DFT results

Calculations on the band of the O-H stretch of weakly hydrogen-bonded OH bonded to Si (the lower in wavenumber of 2 such; one mode per cell) at the reacting site before the step O-HfBr3* + NH3 → O-HfBr2(NH2)* + HBr (earlier: HfBr4 binds at O-H and loses Br as HBr) on SiO2(101) (α-cristobalite, 4.9 single silanols/nm²) (A_cell = 1.6 nm²) with r²SCAN+rVV10 yield an average length of the bonds undergoing the stretching vibration of 0.969 Å, a longitudinal Cartesian force constant between the bonded atoms of 45.1 eV/Å² and a H···Br hydrogen-bond length of 2.40 Å.